DFT results

compound & symmetry & case & theory & result \\
\hline
wurtzite AlN & P63mc & Y on Al's site, charge +1, spin 1/2, about Cs symmetry & DD-PBE0 on HSE06 geometries & net spin magnetization summed over all Al sites -0.01 electrons; net spin magnetization summed over all N sites 0.95 electrons; net spin magnetization summed over all Y sites 0.05 electrons \\
alpha-Al$_2$O$_3$ & No. 167 & H interstitial defect complexed with Ca substituting for Al, q = +2, S = 1, approximate C1 symmetry & PBEsol on HSE06 geometries & net spin magnetization summed over all Al sites -0.01 electrons; net spin magnetization summed over all Ca sites 0.03 electrons; net spin magnetization summed over all H sites 0.00 electrons; net spin magnetization summed over all O sites 1.98 electrons \\